Simulation summary

Calculations on NH on S's site in free-standing monolayer 1T-HfS2 with HSE06 (remark: a lower bound, as the guest's own compounds aren't counted; not checked against measurements) yield an E$_{f}$(q=0) under Hf-rich conditions with N and H from N$_{2}$ and H$_{2}$ gas, respectively of -2.47 eV and an E$_{f}$(q=0) under S-rich conditions with N and H from N$_{2}$ and H$_{2}$ gas, respectively of 0.19 eV.
With rev-vdW-DF2, we obtain for W_Mo + H adatom pair in a suspended 2H-MoS$_{2}$ monolayer (remark: a lower bound, as the guest's own compounds aren't counted; not checked against measurements) a neutral-state formation energy ΔH$_{f}$ (Mo-rich limit, W in equilibrium with bcc W and H with H$_{2}$ gas) of 1.80 eV and a neutral-state formation energy ΔH$_{f}$ (S-rich limit, W in equilibrium with bcc W and H with H$_{2}$ gas) of -0.87 eV.
Calculations on Pt-for-Mo substitution in a freestanding 2H-phase MoSe$_{2}$ monolayer with HSE06 (remark: a hybrid suits the metal reservoir poorly; not checked against measurements) yield a neutral-state formation energy (reference phases: FCC Pt, BCC Mo) of 3.88 eV.
With rev-vdW-DF2, we obtain for Nb_Ti in free-standing monolayer TiS$_{3}$ (remark: a lower bound, as the guest's own compounds aren't counted; not checked against measurements) a formation energy at q = 0 under titanium-rich conditions with body-centered cubic niobium as the Nb source of 0.65 eV and a formation energy at q = 0 under sulfur-rich conditions with body-centered cubic niobium as the Nb source of -3.51 eV.